Simulation summary

At the ωB97M-V/SMD//B3LYP-D4 with no outer waters level, aqueous [NbOF3(OH)2]²⁻ (octahedral, singlet) shows an intrinsic atomic orbital charge on Nb of 1.88 e, a mean intrinsic atomic orbital charge per F ligand of -0.67 e, an intrinsic atomic orbital charge on the oxo ligand of -0.81 e, a mean intrinsic atomic orbital charge per hydroxide ligand of -0.53 e and an intrinsic atomic orbital charge on the most positive H of 0.384 e. According to ωB97M-V/SMD//B3LYP-D4 with no outer waters, [NbO(HPO₄)(OH)₂(H₂O)]⁻ dissolved in water (distorted octahedral, singlet, ligand bound by 2 phosphoryl O, protonated at phosphoryl O; ligand, in any protonation state: phosphate) has an intrinsic atomic orbital charge on Nb of 1.79 e, an intrinsic atomic orbital charge on the HPO4 ligand of -1.32 e, an intrinsic atomic orbital charge on the oxo ligand of -0.70 e, a mean intrinsic atomic orbital charge per hydroxide ligand of -0.42 e, an intrinsic atomic orbital charge on the water ligand of 0.08 e and an intrinsic atomic orbital charge on the most positive H of 0.436 e. At the ωB97M-V/SMD//B3LYP-D4 with no outer waters level, aqueous [NbOF5]²⁻ (octahedral, singlet) shows an intrinsic atomic orbital charge on Nb of 1.97 e, a mean intrinsic atomic orbital charge per F ligand of -0.63 e and an intrinsic atomic orbital charge on the oxo ligand of -0.81 e. According to ωB97M-V/SMD//B3LYP-D4 with no outer waters, the NbO(O₂)₂(OH)²⁻ ion in water solution (roughly pentagonal pyramidal, singlet, ligand bound by 4 O; ligand, in any protonation state: peroxide) has an intrinsic atomic orbital charge on Nb of 1.72 e, a mean intrinsic atomic orbital charge per O2 ligand of -1.14 e, an intrinsic atomic orbital charge on the hydroxide ligand of -0.58 e, an intrinsic atomic orbital charge on the oxo ligand of -0.86 e and an intrinsic atomic orbital charge on the most positive H of 0.381 e. According to ωB97M-V/SMD//B3LYP-D4 with no outer waters, [NbO(C₃H₂O₄)(OH)(H₂O)₂](aq) (distorted octahedral, singlet, ligand bound by 2 carboxyl O; ligand, in any protonation state: malonate) has an intrinsic atomic orbital charge on Nb of 1.84 e, an intrinsic atomic orbital charge on the malonate ligand of -1.20 e, a mean intrinsic atomic orbital charge per water ligand of 0.18 e, an intrinsic atomic orbital charge on the hydroxide ligand of -0.38 e, an intrinsic atomic orbital charge on the oxo ligand of -0.63 e and an intrinsic atomic orbital charge on the most positive H of 0.455 e. At the ωB97M-V/SMD//B3LYP-D4 with no outer waters level, [Nb(C₆H₅O₇)(OH)₃]⁻ dissolved in water (distorted octahedral, singlet, ligand bound by 1 alcohol O and 2 carboxyl O, protonated at carboxyl O; ligand, in any protonation state: citrate) shows an intrinsic atomic orbital charge on Nb of 1.89 e, an intrinsic atomic orbital charge on the citrate ligand of -1.84 e, a mean intrinsic atomic orbital charge per hydroxide ligand of -0.35 e and an intrinsic atomic orbital charge on the most positive H of 0.421 e. According to ωB97M-V/SMD//B3LYP-D4 with no outer waters, the NbO₂(OH)₃²⁻ ion in water solution (distorted trigonal bipyramidal, singlet) has an intrinsic atomic orbital charge on Nb of 1.75 e, a mean intrinsic atomic orbital charge per hydroxide ligand of -0.61 e, a mean intrinsic atomic orbital charge per oxo ligand of -0.96 e and an intrinsic atomic orbital charge on the most positive H of 0.375 e. According to ωB97M-V/SMD//B3LYP-D4 with no outer waters, [NbO(NH₃)(OH)₃(H₂O)](aq) (distorted octahedral, singlet) has an intrinsic atomic orbital charge on Nb of 1.81 e, an intrinsic atomic orbital charge on the ammonia ligand of 0.22 e, a mean intrinsic atomic orbital charge per hydroxide ligand of -0.48 e, an intrinsic atomic orbital charge on the water ligand of 0.11 e, an intrinsic atomic orbital charge on the oxo ligand of -0.70 e and an intrinsic atomic orbital charge on the most positive H of 0.429 e.